non-crystalline In-Zn oxide of metal composition In:Zn = 5:1, O atom (bonded to 3 In and 1 Zn; 4.00 Å from the defect) at an O vacancy (charge +2; the missing O was bonded to 3 In; nearest metals In at 2.1 Å, In at 2.1 Å, In at 2.7 Å, Zn at 3.0 Å and In at 3.8 Å); HSE06 on r2SCAN geometries (remark: such values missed their lab check; a learned potential made the glass; the sign means little, as η is near 1); ¹⁷O quadrupole coupling constant (C_Q): -1.12 MHz